optB88-vdW//r²SCAN+rVV10 gives (dimethylamino)trimethylsilane adsorbed on hydroxylated (0001) face of hexagonal La₂O₃ at an areal OH density of 10.0 nm⁻² (1.20 nm² surface unit cell) (remark: not checked against measurements; the slab has a lower form; the surface has many forms, and lower ones may exist) a ΔE_ads for the molecularly adsorbed state (negative = stable) of -0.88 eV. RPBE//r²SCAN+rVV10 predicts that H2O adsorbed on a full inhibitor layer of benzaldehyde (bound by benzaldehyde → C7H5O* + ½ H2; 2.0 per nm²) on clean tungsten (110) surface (1.48 nm² surface unit cell) (remark: r2SCAN+rVV10 missed its lab check on layers' densities and losses; includes a rearrangement of the surface) has a ΔE_ads for the molecularly adsorbed state (negative = stable) of 0.32 eV. ωB97M-V//r²SCAN+rVV10 gives bis(cyclopentadienyl)dimethylhafnium adsorbed on a full inhibitor layer of trimethoxy(propyl)silane (bound by Si(nPr)(OMe)3 + H* → SiC5H13O2* + CH4O; 2.8 per nm²) on amorphous SiO₂ with 4.1 OH/nm² (1.45 nm² surface unit cell) (remark: not checked against measurements; one patch of a glass that a learned potential made; the slab has a lower form) a ΔE_ads for the molecularly adsorbed state (negative = stable) of -0.70 eV. optB88-vdW//r²SCAN+rVV10 predicts that RuO4 adsorbed on a full inhibitor layer of (dimethylamino)dimethyl(octyl)silane (bound by SiMe2(nOct)(NMe2) → SiC12H28N* + ½ H2; 1.3 per nm²), less one molecule per cell, on clean copper (111) surface (1.48 nm² surface unit cell) (remark: not checked against measurements) has a ΔE_ads for the molecularly adsorbed state (negative = stable) of -3.06 eV.